{"compound": "pristine W(110)", "system": "surface W atom (bonded to 10 W, and to Cl of the adsorbate; level with the adsorbate-free surface's top heavy atom) beside intact adsorbed MoO2Cl2, surface coverage 0.88 nm⁻²", "method": "PBEsol ΔSCF on r2SCAN+rVV10 geometries", "remark": "its lab check passed, but had no case like this; partly dissociated, with a bond stretched by over 18%; at best metastable, as a reacted form is lower", "W 4f7/2 BE (vs. EF, one-point calibration to experiment) [eV]": 31.29, "W 4f7/2 binding energy shift relative to the substrate peak [eV]": -0.10}